[r2SCAN] SrSc₄Au₅ [P4/mmm, #123]: stiffness coefficient c11 = 130 GPa, stiffness coefficient c12 = 77.2 GPa, stiffness coefficient c13 = 75.1 GPa, stiffness coefficient c33 = 149 GPa, stiffness coefficient c44 = 37.7 GPa, stiffness coefficient c66 = 45.5 GPa
[r2SCAN] Mn₃Al₅ [Cmmm, #65]: stiffness coefficient c11 = 187 GPa, stiffness coefficient c12 = 60.0 GPa, stiffness coefficient c13 = 56.9 GPa, stiffness coefficient c22 = 181 GPa, stiffness coefficient c23 = 52.8 GPa, stiffness coefficient c33 = 184 GPa
[r2SCAN] lithium titanyl arsenate (LiTiO(AsO₄)) [Pnma, #62]: stiffness coefficient c44 = 61.9 GPa, stiffness coefficient c55 = 68.8 GPa, stiffness coefficient c66 = 41.1 GPa
[r2SCAN] Sc₆Ru₇Al₁₆ [Fm3̄m, #225]: stiffness coefficient c11 = 211 GPa, stiffness coefficient c12 = 105 GPa, stiffness coefficient c44 = 97.6 GPa
[r2SCAN] GdHg₃ [P6₃/mmc, #194]: stiffness coefficient c11 = 85.4 GPa, stiffness coefficient c12 = 60.5 GPa, stiffness coefficient c13 = 50.1 GPa, stiffness coefficient c33 = 110 GPa, stiffness coefficient c44 = 18.6 GPa
[r2SCAN+rVV10] Ba₂MnP₂ [Ibam, #72]: stiffness coefficient c11 = 72.6 GPa, stiffness coefficient c12 = 34.3 GPa, stiffness coefficient c13 = 28.5 GPa, stiffness coefficient c22 = 84.0 GPa, stiffness coefficient c23 = 18.9 GPa, stiffness coefficient c33 = 88.5 GPa
[r2SCAN+rVV10] C₁₆H₁₄O₆Zn [P2₁, #4]: stiffness coefficient c11 = 21.3 GPa, stiffness coefficient c12 = 12.9 GPa, stiffness coefficient c13 = 14.2 GPa, stiffness coefficient c22 = 33.2 GPa, stiffness coefficient c23 = 7.0 GPa, stiffness coefficient c33 = 71.4 GPa
[r2SCAN] Y₄PS₂ [C2/m, #12]: stiffness coefficient c46 = 0.4 GPa
[r2SCAN+U] MnH2CPO6 [C2/m]: stiffness coefficient c44 = 5.3 GPa, stiffness coefficient c55 = 48.2 GPa, stiffness coefficient c66 = 17.6 GPa, stiffness coefficient c15 = -16.0 GPa, stiffness coefficient c25 = -14.8 GPa, stiffness coefficient c35 = 0.4 GPa
[r2SCAN] DyRh₃B₂ [P6/mmm, #191]: stiffness coefficient c11 = 405 GPa, stiffness coefficient c12 = 117 GPa, stiffness coefficient c13 = 172 GPa, stiffness coefficient c33 = 321 GPa, stiffness coefficient c44 = 109 GPa
[r2SCAN+U] La₂ScTiO₆ [P2₁/c, #14]: stiffness coefficient c44 = 90.9 GPa, stiffness coefficient c55 = 71.9 GPa, stiffness coefficient c66 = 54.7 GPa, stiffness coefficient c15 = 11.2 GPa, stiffness coefficient c25 = -16.1 GPa, stiffness coefficient c35 = 4.4 GPa
[r2SCAN+rVV10] LaMnSe₃ [P2₁/c, #14]: stiffness coefficient c11 = 87.4 GPa, stiffness coefficient c12 = 37.5 GPa, stiffness coefficient c13 = 41.3 GPa, stiffness coefficient c22 = 50.0 GPa, stiffness coefficient c23 = 32.6 GPa, stiffness coefficient c33 = 89.7 GPa
[r2SCAN+U] Y₂NiB₄O₁₀ [P2₁/c, #14]: stiffness coefficient c44 = 134 GPa, stiffness coefficient c55 = 130 GPa, stiffness coefficient c66 = 114 GPa, stiffness coefficient c15 = -1.2 GPa, stiffness coefficient c25 = -4.5 GPa, stiffness coefficient c35 = 3.3 GPa
[r2SCAN] LaNi₂Zn₄ [P4₂/mnm, #136]: stiffness coefficient c11 = 132 GPa, stiffness coefficient c12 = 87.3 GPa, stiffness coefficient c13 = 86.6 GPa, stiffness coefficient c33 = 155 GPa, stiffness coefficient c44 = 42.3 GPa, stiffness coefficient c66 = 40.3 GPa
[r2SCAN] Ba2InO3F [P4/nmm]: stiffness coefficient c11 = 147 GPa, stiffness coefficient c12 = 75.0 GPa, stiffness coefficient c13 = 61.7 GPa, stiffness coefficient c33 = 129 GPa, stiffness coefficient c44 = 32.6 GPa, stiffness coefficient c66 = 53.9 GPa
[r2SCAN] Pd₂PtAl [Fmmm, #69]: stiffness coefficient c44 = 70.7 GPa, stiffness coefficient c55 = 62.6 GPa, stiffness coefficient c66 = 92.5 GPa
[r2SCAN] Ti₅Si [R32, #155]: stiffness coefficient c11 = 180 GPa, stiffness coefficient c12 = 102 GPa, stiffness coefficient c13 = 88.1 GPa, stiffness coefficient c33 = 248 GPa, stiffness coefficient c44 = 76.5 GPa, stiffness coefficient c14 = 26.9 GPa
[r2SCAN] La₂Pd₈B [Amm2, #38]: stiffness coefficient c44 = 32.6 GPa, stiffness coefficient c55 = 31.7 GPa, stiffness coefficient c66 = 63.0 GPa
[r2SCAN] Ti2W2Mn [I4/mmm]: stiffness coefficient c11 = 272 GPa, stiffness coefficient c12 = 94.9 GPa, stiffness coefficient c13 = 106 GPa, stiffness coefficient c33 = 227 GPa, stiffness coefficient c44 = 70.7 GPa, stiffness coefficient c66 = 81.7 GPa
[r2SCAN] Ca₂IrGa₆ [C2/m, #12]: stiffness coefficient c44 = 61.3 GPa, stiffness coefficient c55 = 44.6 GPa, stiffness coefficient c66 = 46.6 GPa, stiffness coefficient c15 = -4.0 GPa, stiffness coefficient c25 = 10.2 GPa, stiffness coefficient c35 = 7.8 GPa
[r2SCAN] NH₄Zn₄(NH₃)(PO₄)₃ [P1̄, #2]: stiffness coefficient c45 = 0.3 GPa, stiffness coefficient c46 = 0.4 GPa, stiffness coefficient c56 = 2.3 GPa
[r2SCAN] Mn₂CoGaN [C2/m, #12]: stiffness coefficient c46 = 11.8 GPa
[r2SCAN] Hf4CS5 [C2/m]: stiffness coefficient c44 = 63.7 GPa, stiffness coefficient c55 = 45.4 GPa, stiffness coefficient c66 = 65.6 GPa, stiffness coefficient c15 = 1.5 GPa, stiffness coefficient c25 = -8.0 GPa, stiffness coefficient c35 = -12.0 GPa
[r2SCAN+rVV10] Hg₂PCl₂ [C2/m, #12]: stiffness coefficient c46 = -1.7 GPa
[r2SCAN] Ba₈PdPt₂In [P2/m, #10]: stiffness coefficient c11 = 26.7 GPa, stiffness coefficient c12 = 16.0 GPa, stiffness coefficient c13 = 16.6 GPa, stiffness coefficient c22 = 35.0 GPa, stiffness coefficient c23 = 15.5 GPa, stiffness coefficient c33 = 26.9 GPa
[r2SCAN+U] Na₂CoU₂(C₂O₄)₆·4H₂O [P1̄, #2]: stiffness coefficient c45 = -4.9 GPa, stiffness coefficient c46 = -1.4 GPa, stiffness coefficient c56 = 0.1 GPa
[r2SCAN+rVV10] C₆H₁₂CaN₄O₉S₂ [P1̄, #2]: stiffness coefficient c44 = 8.5 GPa, stiffness coefficient c55 = 5.5 GPa, stiffness coefficient c66 = 23.8 GPa, stiffness coefficient c14 = -2.0 GPa, stiffness coefficient c15 = -2.8 GPa, stiffness coefficient c16 = 0.7 GPa
[r2SCAN+rVV10] InSbSe [Cm, #8]: stiffness coefficient c44 = 14.2 GPa, stiffness coefficient c55 = 10.5 GPa, stiffness coefficient c66 = 9.6 GPa, stiffness coefficient c15 = 2.1 GPa, stiffness coefficient c25 = -4.3 GPa, stiffness coefficient c35 = -6.1 GPa
[r2SCAN+U] Ni₅VO₄(BO₃)₂ [Pmc2₁, #26]: stiffness coefficient c44 = 118 GPa, stiffness coefficient c55 = 46.7 GPa, stiffness coefficient c66 = 55.7 GPa
[r2SCAN] YScNi₂Sb₂ [Pm, #6]: stiffness coefficient c11 = 190 GPa, stiffness coefficient c12 = 69.8 GPa, stiffness coefficient c13 = 51.5 GPa, stiffness coefficient c22 = 192 GPa, stiffness coefficient c23 = 51.8 GPa, stiffness coefficient c33 = 209 GPa
[r2SCAN] BaSr3Ag [Pm-3m]: stiffness coefficient c11 = 29.0 GPa, stiffness coefficient c12 = 9.1 GPa, stiffness coefficient c44 = 8.3 GPa
[r2SCAN+rVV10] YSe₃ [C2, #5]: stiffness coefficient c46 = -4.1 GPa